Simulation summary

Q: What does TASK on r2SCAN+rVV10 geometries give for Mo-site-doped 2H-MoSe2 (P63/mmc) with an atomic ratio V/(Mo + V) of 4.17% (6.7×10²⁰ cm⁻³) (bulk layered material, ordered neutral dopants, lattice constants fixed at pristine r2SCAN+rVV10 values, SOC neglected) (remark: not checked against measurements)?
A: The ratio of doped to pristine band group velocity at the Fermi level, with supercell folding corrected for is 0.89, the band-unfolding weight on the Fermi surface is 72 %, the V contribution to the band at the Fermi level is 13 % and the projection of the pristine host band onto the atom the dopant replaces, at the Fermi surface is 3.2 %.

Q: What does r2SCAN + one-dimensional multiphonon theory with HSE06 coupling give for Zr on Si's site next to Zr on Si's site in α-quartz SiO2 (P3221) (net spin 1 μB at charge +1 and 0 μB at charge 0) (remark: it has rearranged away from the named sites; the pair isn't bound at some charges; from an extrapolated curve; other routes probably dominate; such values missed their lab check badly, and real capture can be far faster)?
A: The direct non-radiative multiphonon capture cross-section for holes at 300 K, defect initially in charge state 0 is 3.2e-23 cm².

Task: estimate the DD-r2SCAN result for Ga on As's site next to interstitial Li in zinc-blende GaAs (F-43m) (in its lowest form at each charge).
Answer: relaxation volume in charge state -1 with the Fermi level at the valence band maximum 11.0 Å³, relaxation volume at charge -1, Fermi level at the bottom of the conduction band -7.2 Å³, gradient of formation energy against tensile biaxial strain, (001) plane, charge -1, p-type limit (EF at VBM) -59 meV/%, minimum ∂E_form/∂ε over orientations, uniaxial tension along [110] with lateral relaxation, charge state -1, Fermi level at Ev -35 meV/% and formation energy change per unit tensile strain under [110] uniaxial stress, highest value over orientations, q = -1, EF at the valence band maximum -23 meV/%

Q: What does r2SCAN ΔSCF on r2SCAN+rVV10 geometries give for a Cl atom (in Cl3Ti; bonded to Ti) of the adsorbed product of the step TiCl4 → TiCl3* + Cl* on clean Al(111) (θ = 0.91 nm⁻²) (remark: not checked against measurements; the product may have lower forms)?
A: The Cl 2p3/2 binding energy shift relative to Cl bonded to Ti in gas-phase TiCl4 (work function of the adsorbate-free surface added) is -3.61 eV, the Cl 2p3/2 BE shift, initial-state part (adsorbate-free surface WF added, reference: Cl bonded to Ti in gas-phase TiCl4) is -1.27 eV and the Cl 2p3/2 BE shift due to final-state effects, referenced to Cl bound to Ti in TiCl4 vapor (WF of the adsorbate-free surface added to the BE) is -2.34 eV.

Task: estimate the r2SCAN on r2SCAN+rVV10 geometries result for the reaction Y-O + NH3 → Y-NH2 + H-O of one molecule with one Y-O bond in vitreous Y2Si2O7 (reaction at one typical 2.37 Å bond, where the attacked Y has 7 O ligands and the departing O binds 1 Si and 2 Y at 87° and 129° to that bond) (remark: not checked against measurements; a learned potential made the glass; other bonds change too; the search is unsure in glasses with a metal).
Answer: insertion energy of the intact molecule from the gas phase to a site beside the bond in the empty glass 2.06 eV

Task: estimate the r2SCAN+rVV10 result for monoclinic (P21/c) Hf0.25Zr0.75O2 with Y on 6.25% of the cation sites and compensating vacancies on 1.56% of the O sites (stress-free, one quasi-random Zr23Hf7Y2O63 cell) (remark: not checked against measurements).
Answer: mean optical dielectric constant 4.71

Task: estimate the PW6B95-D3(BJ)//ωB97X-D3(BJ) result for the gas-phase abstraction W((CH3)3CN)2(N(CH3)2)2 + CH3 → W((CH3)3CN)2(CH3NCH2)(N(CH3)2) + CH4 (remark: the same calculation in ωB97M-V missed its lab check on transition metals' reaction enthalpies).
Answer: ΔHr(T = 298 K) -71.9 kJ mol⁻¹

Q: What does HSE06-D3(BJ)//r2SCAN+rVV10 give for the reaction Ni(CO)4 → Ni(CO)3* + CO (neutral ligand's displacement) on β-Si3N4(0001) with 6.0 NH2 and 6.0 NH per nm² (1.50 nm² cell) (remark: not checked against measurements)?
A: The surface reaction barrier from the adsorbed reactant, E_act is 0.99 eV, the transition-state energy relative to the separated reactants is 0.54 eV, the reverse activation energy from the adsorbed products is 0.35 eV and the overall activation energy, largest rise from any state to a later one, with desorption included is 0.99 eV.

Q: What does r²SCAN give for an O atom (bonded to 3 In and 1 Ga; 2.94 Å from the defect) at an O vacancy holding two H (charge 0; as two H on metals; the missing O was bonded to 3 In and 1 Ga; nearest metals Ga at 1.8 Å, In at 2.3 Å, In at 2.4 Å, In at 2.5 Å and In at 3.6 Å) in amorphous In-Ga-Zn oxide (In:Ga:Zn = 10:1:1) (remark: such values missed their lab check; a learned potential made the glass; includes a lasting rearrangement of the glass)?
A: The ¹⁷O NMR quadrupolar coupling parameter C_Q is -2.55 MHz and the η (EFG) is 0.30.

Q: What does r2SCAN+rVV10 give for a T-phase (P4mm) PbZr0.5Ti0.5O3 (001) layer between two grounded Rh (001) contacts (17 cation planes thick, ending in PbO, ordered alloy, fcc Rh strained to fit the film, single domain, planes counted from the interface that the polarization points away from) (remark: not checked against measurements; the electrode is strained by up to 6.0%; an interface reacted)?
A: The g(EF) for cation layer 13 is 5.6e-05 per eV per cation, the g(EF) for cation layer 14 is 0.00069 per eV per cation, the g(EF) for cation layer 15 is 0.0031 per eV per cation, the g(EF) for cation layer 16 is 0.028 per eV per cation and the g(EF) for cation layer 17 is 0.17 per eV per cation.

Q: What does ωB97M-V//r2SCAN+rVV10 give for the reaction Sn* + F* + C2H6(g) → Sn(C2H5)* + HF(g) at a top Sn atom (originally bonded to 6 F) on SnF4 (001) (lateral cell area of 1.65 nm²) (remark: not checked against measurements)?
A: The energy of reaction for ligand uptake is -0.10 eV.

Q: What does HISS give for an O vacancy near the interface of HfO2/SiO2 on Si(001) (model 2) (3.1 Å into amorphous HfO2 from interface 3 (the second SiO2/HfO2 interface), site bonded to 3 Hf) (remark: one site in one model; a nearby site is lower; a lower state of another sort isn't counted; includes a wider rearrangement of the stack; not converged with the cell's size; a lower structure may be missing; the same calculation in HSE06 missed its lab check)?
A: The effective electron correlation energy, U_eff, of the defect in charge state +1 is 0.54 eV.

Q: What does r²SCAN give for an ordered alloy with Te on 1 of 16 Si sites in Si (Fd-3m, #227) (charge-neutral Si15Te cell with R3m symmetry, sheared on the (111) plane in the [11-2] direction, remaining stresses relaxed to zero) (remark: the structure may change to another form before the highest stress; the cell distorts with no load, and only one orientation of that was followed; a metastable form, as the cell has a lower one with no load)?
A: The ΔV/V0 at shear strain γ = 31.5% is -3.2 %, the ΔV/V0 at shear strain γ = 35% is -4.0 %, the ΔV/V0 at shear strain γ = 38.5% is -4.9 %, the ΔV/V0 at shear strain γ = 42% is -6.0 % and the ΔV/V0 at shear strain γ = 45.5% is -7.1 %.

Q: What does ωB97M-V/SMD//B3LYP-D4 give for INT2 for cleavage of the Si-Si bond of the silicon model cluster Si(SiH3)(OH)2-SiH3 by OH⁻ in aqueous solution (no further explicit waters, etchant at 1 mol/L, associative path; at this point: with the bond broken and a new group on the center)?
A: The charge of the central Si in Knizia's intrinsic atomic orbital scheme is 1.56 e and the charge of the departing Si atom in the intrinsic atomic orbital basis is -0.27 e.

Task: estimate the HSE06 ΔSCF on r2SCAN+rVV10 geometries result for an O atom (bonded to H and C, and to Hf of the surface) of intact adsorbed tBuOH on amorphous HfO2 with 6.7 OH per nm² (coverage 0.84 per nm²) (remark: its lab check passed, but had no case like this; one small patch, and a learned potential made the glass).
Answer: O 1s binding energy (referenced to the vacuum level of the adsorbate-free surface, calibrated to one measured line) 537.99 eV and O 1s BE shift from the substrate signal 3.64 eV

Q: What does rev-vdW-DF2 give for the elementary step MoBr4* → MoBr3* + Br* on Zn-covered Mo(110) with 14.3 preadsorbed Zn atoms per nm² (simulation cell of 1.12 nm² in the surface plane)?
A: The molybdenum-bromine distance in the activated complex (bond being broken) is 3.74 angstrom, the modulus of the imaginary harmonic frequency of the transition structure on a rigid slab is 34 1/cm, the transition-state net Bader charge of the adsorbate is -1.17 e and the ZPE difference between transition state and initial state is -0.01 eV.

Q: What does HSE give for polar orthorhombic (Pca21) HfO2 with La on 6.25% of the cation sites and H on 3.12% of the anion sites (stress-free, one quasi-random Hf30La2O62H2 cell) (remark: not checked against measurements)?
A: The VRH bulk modulus is 204 GPa and the shear modulus G (VRH) is 108 GPa.

Q: What does HSE06 + one-dimensional multiphonon theory give for a Mo substitutional on Ge (Mo_Ge) in rutile GeO2 (overall spin moment 0 μB when the defect charge is +2, 1 μB when it is +1) (remark: other routes probably dominate; such values missed their lab check badly, and real capture can be far faster)?
A: The electron capture cross-section σn at 300 K via direct multiphonon emission, defect charge q = +2 before capture is 6.4e-23 cm², the electron capture cross-section σn at 150 K via direct multiphonon emission, defect charge q = +2 before capture is 8.8e-24 cm², the electron capture cross-section σn at 450 K via direct multiphonon emission, defect charge q = +2 before capture is 6.4e-22 cm², the nonradiative electron capture coefficient at 300 K, direct multiphonon emission, for a center initially in charge state +2 is 1.4e-15 cm³/s, the local Arrhenius activation energy of the electron-capture cross-section σn at about 300 K, trap charge +2 before capture is 0.12 eV and the direct non-radiative multiphonon capture cross-section for holes at 300 K, defect initially in charge state +1 is 7.1e-22 cm².

Q: What does DD-PBE0 on HSE06 geometries give for a C antisite on the Si site neighboring a Mg substitutional on Si (C_Si–Mg_Si) in 4H-SiC (4H host, one h and one k site of the Si sublattice, +1 charge state, spin-3/2, near-Cs symmetry) (remark: such values missed their lab check; not corrected for spin contamination; values under 150 MHz may be the supercell's)?
A: The ZFS parameter D (spin-spin only) is 531 MHz and the absolute value of the rhombic ZFS parameter E (spin-spin part) is 54 MHz.

Task: estimate the rev-vdW-DF2 result for the band of the bend of OH bonded to Ga and In (the 2nd highest in wavenumber of 4 such; one mode per cell) at the reacting site after the step O-H* + WF6 → O-WF5* + HF on amorphous InGaZnO4 with 6.9 OH per nm² (1.2 nm² cell) (remark: not checked against measurements; one small patch, and a learned potential made the glass; the product may have lower forms).
Answer: per-cell infrared absorption intensity for light polarized normal to the surface 1.5 km/mol

Task: estimate the HSE result for an Ag substitutional on Cd (Ag_Cd) in cubic CdTe (overall spin moment 1 μB when the defect charge is 0, 0 μB when it is -1) (remark: such values missed their lab check).
Answer: Franck–Condon shift dFC in charge state 0, from the geometry of charge state -1 0.07 eV, Huang–Rhys factor on the q = 0 potential energy surface, starting from the q = -1 structure 5.7, effective phonon energy ħΩ in charge state 0, along the 0/-1 configuration coordinate 7 meV, Franck–Condon shift dFC in charge state -1, from the geometry of charge state 0 0.08 eV, Huang–Rhys factor on the q = -1 potential energy surface, starting from the q = 0 structure 6.5 and effective phonon energy ħΩ in charge state -1, along the 0/-1 configuration coordinate 9 meV

Task: estimate the ωB97M-V/SMD//B3LYP-D4 result for TS-1 of the aqueous oxidation of the Si–Ge bond of Si(GeH3)(OH)2–GeH3 (cluster representing SiGe) by H2SO5 (3 further explicit waters, etchant at 1 mol/L, its parts already together, multistep oxidation; at this point: Si-O forms and H transfer).
Answer: Wiberg bond index of the Si–Ge bond to the leaving group 0.92, charge of the central Si in Knizia's intrinsic atomic orbital scheme 1.09 e, charge of the departing Ge atom in the intrinsic atomic orbital basis 0.19 e and Si-O Wiberg bond order (forming bond) 0.18

Task: estimate the r2SCAN+rVV10 result for hydroxylated α-Al2O3(1-102), with 4.1 terminal OH and 4.1 bridging OH per nm², after adsorbing 0.8 HF per nm² (lateral cell area of 1.22 nm²) (remark: the starting surface has a lower form).
Answer: number of cleaved back bonds in the supercell 0

Task: estimate the PBEsol ΔSCF on r2SCAN+rVV10 geometries result for a Cl atom (bonded to W; Cl-W 2.31 Å) of intact adsorbed WCl6 on clean Ir(111) (θ = 0.98 nm⁻²) (remark: not checked against measurements; at best metastable, as a reacted form is lower).
Answer: Cl 2p3/2 binding energy shift relative to Cl bonded to W in gas-phase WCl6 (work function of the adsorbate-free surface added) -2.07 eV

Q: What does PBEsol on HSE06 geometries give for vanadium (V, which isn't a vacancy) on Zr's site in monoclinic ZrO2 (P21/c) (charge 0, spin 1/2, about C1 symmetry, nucleus: V with 6 O at 1.76 to 2.35 Å, part of the defect and with the most spin) (remark: transition-metal guests' couplings missed their lab check; the orbital term is left out, and may be large)?
A: The isotropic hyperfine constant a_iso of vanadium-51 is -114 MHz and the ⁵¹V anisotropic hyperfine coupling constant b (A∥ = A_iso + 2b) is -99.0 MHz.

Task: estimate the rev-vdW-DF2 on r2SCAN+rVV10 geometries result for a single O atom on free-standing single-layer 1H-WSe2 with a monovacancy in the upper Se plane (remark: r2SCAN+rVV10 missed the one such barrier measured; the highest hop lies on one face, not in the crossing; partly strain, at r2SCAN+rVV10's lattice constant).
Answer: TS energy for crossing the sheet (free-atom reference) -1.38 eV, transition-state energy for passing through the sheet, relative to ½ O2 1.68 eV and transmission transition-state energy referenced to the adsorbed atom on the undefected layer 1.34 eV

Task: estimate the r²SCAN result for dissolved Li in zirconium carbide (ZrC) (Fm-3m, #225) (chemical-potential range limited by precipitation of the pure elements or by vacancies forming spontaneously, without other compounds as competing phases) (remark: this method missed its lab check).
Answer: equilibrium Ea for Zr-vacancy-assisted diffusion from the ground-state site, Zr-rich 11.36 eV and C-rich equilibrium activation enthalpy of diffusion via V_Zr, with its most stable site as the zero of energy 9.07 eV

Q: What does r2SCAN+rVV10 give for a free-standing (-111) film of 6 cation layers cut from monoclinic (P21/c) ZrO2 (bare, doped with 2 Sc for Zr and 1 O vacancy per 44 Å² cell, dopants in the outermost cation layer) (remark: not checked against measurements)?
A: The mean bond-vector displacement upon doping in cation plane 1 from the face nearest the dopants is 0.37 angstrom, the mean bond-vector displacement upon doping in cation plane 2 from the face nearest the dopants is 0.07 angstrom, the mean bond-vector displacement upon doping in cation plane 3 from the face nearest the dopants is 0.02 angstrom, the mean bond-vector displacement upon doping in cation plane 4 from the face nearest the dopants is 0.01 angstrom, the mean bond-vector displacement upon doping in cation plane 5 from the face nearest the dopants is 0.01 angstrom and the mean bond-vector displacement upon doping in cation plane 6 from the face nearest the dopants is 0.01 angstrom.

Task: estimate the optB86b-vdW on r2SCAN geometries result for La migration by the vacancy mechanism in NbAl3 (I4/mmm) (on Al's site, paired with a vacancy of Al) (remark: not checked against measurements; activation energies built on it missed their lab check).
Answer: activation energy for migration within the (001) plane 2.53 eV, upper limit on the migration energy for diffusion in all three dimensions 2.95 eV and energy of the highest solute–vacancy exchange transition state above the lowest-energy solute–vacancy pair 2.53 eV

Q: What does r2SCAN+rVV10 give for CF2 adsorbed on GaN(10-10), with one F on each top Ga and one H on each top N (coverage 1.01 per nm², intact) (remark: not checked against measurements; at best metastable, as a reacted form is lower in r2SCAN+rVV10; a bond of the surface opens)?
A: The binding energy to the surface (negative if bound) is -1.12 eV.

Task: estimate the ωB97M-V/SMD//B3LYP-D4 result for the first intermediate in the aqueous cleavage of the Si-O bond of Si(OH)2F-OH by HF2⁻ with NH4⁺ (3 further explicit waters, etchant at 1 mol/L, its parts already together, associative path; at this point: adduct).
Answer: Wiberg bond index of the Si–O bond to the leaving group 0.66, charge of the central Si in Knizia's intrinsic atomic orbital scheme 1.96 e and charge of the departing O atom in the intrinsic atomic orbital basis -0.88 e

Task: estimate the TASK result for an interstitial O atom close to the interface of amorphous HfO2 with single-layer WSe2 (0.1 Å into the monolayer WSe2 from interface 1, bonded to 1 Hf + 1 Se at charge 0, bonded to 3 Hf at charge -2) (remark: one site in one model; includes a wider rearrangement of the stack; the defect moves or rebonds away from this site; not converged with the cell's size; its depth differs with its charge; the same calculation in HSE06 missed its lab check).
Answer: effective electron correlation energy, U_eff, of the defect in charge state -1 -1.92 eV